At the r²SCAN ΔSCF on r²SCAN+rVV10 geometries level, a surface Ta atom (bonded to 10 Ta, and to 2 Si of the adsorbate; level with the adsorbate-free surface's top heavy atom) beside the adsorbed product of the step Si2H6 → SiH3* + SiH3* on bare (110)-oriented tantalum surface (coverage = 0.81/nm2) (remark: its lab check passed, but had no case like this; the product may have lower forms) shows a Ta 4f7/2 core-level binding energy (CLBE, Fermi-level reference, aligned to one measured peak) of 21.63 eV, a Ta 4f7/2 binding energy shift relative to the substrate peak of 0.06 eV, a Ta 4f7/2 initial-state shift vs. the substrate line of 0.04 eV and a final-state component of the Ta 4f7/2 CLS (referenced to the substrate line) of 0.02 eV.